Crystal & Space group & Theory & Remark & Result \\
\hline
ScSe(100) [Fm$\bar{3}$m]/GdGaO$_{3}$(001) [Pnma] stack & - & r2SCAN+rVV10 with HSE06 band edges & this method failed a lab check: a barrier's change between two metals on one substrate; 4f levels left out & n-type SBH 1.73 eV; p-type SBH 4.10 eV \\
Immm RbO(001) on Pm-3m BaSnO3(110) & - & r2SCAN+rVV10 & - & interface separation energy 0.671 J m⁻²; minimum interfacial distance 3.03 angstrom; interface dipole Δ -3.05 eV \\
monolayer GeSe stacked on monolayer SnS & - & r2SCAN+rVV10 with HSE06 band edges & - & E$_{c}$(GeSe) - E$_{c}$(SnS) -0.198 eV \\
Cu$_{2}$GeTe$_{3}$(101) [Imm2]/ZnS(111)A [F$\bar{4}$3m] interface & - & r2SCAN+rVV10 & this method failed a lab check: work of separation & interface separation energy 0.887 J m⁻² \\
Au(110) [Fm$\bar{3}$m]/AgAlSe$_{2}$(101) [I$\bar{4}$2d] interface & - & r2SCAN+rVV10 & - & minimum interfacial distance 2.52 angstrom; interface dipole Δ 0.00814 eV \\
Sn(110) [I4$_{1}$/amd]/AlPO$_{4}$(0001) [P3$_{1}$21] interface & - & r2SCAN+rVV10 & - & minimum interfacial distance 2.12 angstrom; interface dipole Δ 0.0197 eV \\
ZrTe(10$\bar{1}$1) [P$\bar{6}$m2]/Ta$_{3}$N$_{5}$(001) [Cmcm] interface & - & r2SCAN+rVV10 & - & minimum interfacial distance 2.19 angstrom; interface dipole Δ -0.0541 eV \\
Sn(100) [I4$_{1}$/amd]/Cu$_{2}$SiS$_{3}$(010) [Cc] interface & - & r2SCAN+rVV10 & this method failed a lab check: work of separation & interface separation energy 0.697 J m⁻² \\
Pb$_{2}$O$_{3}$(10$\bar{1}$) [P2$_{1}$/c]/AlInAs$_{2}$(112) [P$\bar{4}$m2] [zincblende (110)] interface & - & r2SCAN+rVV10 & - & interface separation energy 1.74 J m⁻²; minimum interfacial distance 1.74 angstrom; interface dipole Δ -0.132 eV \\
LaYO$_{3}$(001) [Pnma]/AlSb(110) [F$\bar{4}$3m] heterointerface & - & r2SCAN+rVV10 with HSE06 band edges & - & E$_{v}$(LaYO$_{3}$) - E$_{v}$(AlSb) -2.90 eV; E$_{c}$(LaYO$_{3}$) - E$_{c}$(AlSb) 1.90 eV \\
Ti$_{3}$Al(0001) [P6$_{3}$/mmc]/AlF$_{3}$(10$\bar{1}$1) [R$\bar{3}$c] stack & - & r2SCAN+rVV10 with HSE06 band edges & this method failed a lab check: a barrier's change between two metals on one substrate & n-type SBH 2.90 eV; p-type SBH 7.84 eV \\
Ga$_{8}$BiAs$_{7}$ (gallium bismuth arsenide) & F$\bar{4}$3m, no. 216 & r2SCAN meta-GGA & - & weight gain in the first step of magnesium uptake 19.8 % \\
Pt(111) [Fm$\bar{3}$m]/LaSeF(0001) [P6$_{3}$/mmc] interface & - & r2SCAN+rVV10 & this method failed a lab check: work of separation & interface separation energy 1.76 J m⁻² \\
Zr3SiO8 & I-42m & r2SCAN, harmonic & - & r2SCAN wavenumber of the lowest Γ-point optical phonon (negative when imaginary) 131 cm⁻¹; highest Γ-point phonon frequency without LO-TO splitting (r2SCAN) 847 cm⁻¹; r2SCAN frequency of the softest cell-doubling mode (imaginary shown as negative) 25 cm⁻¹; frequency of the leading phonon instability in r²SCAN (negative, 0 if no mode is unstable) 0 cm⁻¹; highest phonon frequency calculated with r2SCAN 927 cm⁻¹; centre of gravity of the r²SCAN vibrational density of states 423 cm⁻¹ \\
interface between La$_{3}$Si and amorphous ZrO$_{2}$ & - & r2SCAN with HSE06 band edges & a learned potential made the glass; doubtful & p-type SBH 4.35 eV \\
Cmc21 WP2(010) on Pm-3m LaSn3(100) & - & r2SCAN+rVV10 & - & interface separation energy 1.50 J m⁻²; minimum interfacial distance 2.63 angstrom; contact potential difference Φ(WP$_{2}$) − Φ(LaSn$_{3}$) 1.75 eV \\
Nb$_{2}$C (niobium carbide) & P4$_{2}$/mnm, no. 136 & r2SCAN meta-GGA & - & cell volume per atom 14.3 Å³/atom \\
Ta$_{3}$AlC$_{2}$(0001) [P6$_{3}$/mmc]/Rb$_{2}$Te(111) [Fm$\bar{3}$m] stack & - & r2SCAN+rVV10 with HSE06 band edges & this method failed a lab check: a barrier's change between two metals on one substrate & n-type SBH -0.171 eV; p-type SBH 2.69 eV \\
Ir(111)/orthorhombic perovskite-structured LaInO$_{3}$(001) interface & - & r2SCAN+rVV10 with HSE06 band edges & - & n-type SBH 1.98 eV \\
MgS(100) [Fm$\bar{3}$m]/GdNbO$_{4}$(010) [C2/c] heterointerface & - & r2SCAN+rVV10 with HSE06 band edges & 4f levels left out & E$_{v}$(MgS) - E$_{v}$(GdNbO$_{4}$) 2.57 eV; E$_{c}$(MgS) - E$_{c}$(GdNbO$_{4}$) 1.21 eV \\
ThNi$_{2}$(0001) [P6/mmm]/MoTe$_{2}$(0001) [P6$_{3}$/mmc] interface & - & r2SCAN+rVV10 & - & minimum interfacial distance 2.50 angstrom; interface dipole Δ 0.315 eV \\
RuAl(110)/1L MoSSe (Se side down) & - & r2SCAN+rVV10 & - & energy per unit area to separate the interface into unrelaxed slabs 1.25 J m⁻²; interfacial spacing 2.51 angstrom; WF of the contact 4.83 eV; vacuum level with the sheet relative to that without it 0.396 eV \\
I41/amd Sn(101) on Pm-3m Ba3SnO(111) & - & r2SCAN+rVV10 & - & interface separation energy 1.44 J m⁻²; minimum interfacial distance 3.05 angstrom; contact potential difference Φ(Sn) − Φ(Ba$_{3}$SnO) 1.80 eV \\
Tl(0001)/In$_{2}$O$_{3}$(110) (bixbyite type) interface & - & r2SCAN+rVV10 & this method failed a lab check: a work of adhesion's change between two substrates & work of interfacial separation per unit area 1.11 J m⁻²; work of adhesion (capped at twice the metal surface energy) 0.938 J m⁻²; contact angle 0 degrees \\